DFT results

Formula  System  Theory  Remark  Segregation energy from the same defect in bulk CoSi (negative if bound) [eV]
diffusion of the Co vacancy along the coincidence interface of B20 CoSi(001) with N-terminated TiN(111)  matched at 6:15 surface cells, rotated by 0°, TiN strained by 1.5% and -2.4%  r2SCAN meta-GGA  this method missed its lab check; an idealized interface; the host has moments that may be an artifact; not relaxed in its magnetic state; the interface was relaxed in a higher electronic state  -0.76